[r²SCAN] ScZnAlO₄ [R3m, no. 160] (remark: without LO-TO splitting): highest optical phonon frequency at Γ = 711 cm-1
[GGA-PBE] HgSnCO [R3m, no. 160] (remark: without LO-TO splitting): highest optical phonon frequency at Γ = 566 cm-1